DFT results

## 4H-SiC, Al replacing Si neighboring F replacing C, 4H polytype, charge +2, on the C site with 4 Si at 1.89 Å and the Si site with 4 C at 1.89 to 1.90 Å, atom: C with 3 Si at 1.85 to 1.88 Å and 1 Al at 1.93 Å, 1.9 Å from the defect
PBEsol ΔSCF on r2SCAN geometries results
remark: such values missed their lab check
core-level C 1s binding-energy shift (relative to the same site in the perfect crystal): 0.24 eV
core-level C 1s binding-energy shift (relative to the mean over C's sites in the perfect crystal): 0.26 eV

## amorphous Ta2O5 with 4.7 OH groups/nm², C atom (in C9H21O3Ti; bonded to H, O and 2 C; one of 3 alike) of the adsorbed product of the step O-H* + Ti(OiPr)4 → O-Ti(OiPr)3* + iPrOH, coverage 0.79 × 10¹⁴ cm⁻²
PBEsol ΔSCF on r2SCAN+rVV10 geometries results
remark: not checked against measurements; one small patch, and a learned potential made the glass; the surface is metastable, as it has a lower form; the product may have lower forms
core-level C 1s binding-energy shift (relative to C bonded to H, O and 2 C in gaseous Ti(OiPr)4): -0.76 eV

## (-111)-oriented monoclinic ZrO2 after surface hydroxylation (4.5 × 10¹⁴ OH/cm² in bridging sites), C atom (bonded to N and 2 C; C-N 1.37 Å, C-C 1.40 to 1.41 Å) of intact adsorbed benzotriazole, coverage 0.75 × 10¹⁴ cm⁻²
HSE06 ΔSCF on r2SCAN+rVV10 geometries results
remark: not checked against measurements; at best metastable, as a reacted form is lower; a bond of the surface opens
core-level C 1s binding-energy shift (relative to C bonded to N and 2 C in gaseous benzotriazole, 1.38, 1.40 and 1.41 Å from its heavy neighbours): -0.60 eV

## Pd(111) (clean surface), C atom (bonded to 3 H and N; one of 2 alike) of intact adsorbed SiMe3(NMe2), coverage 0.95 × 10¹⁴ cm⁻²
RPBE ΔSCF on r2SCAN+rVV10 geometries results
remark: not checked against measurements
core-level C 1s binding-energy shift (relative to C bonded to 3 H and N in gaseous SiMe3(NMe2), after adding the adsorbate-free surface's work function): -0.88 eV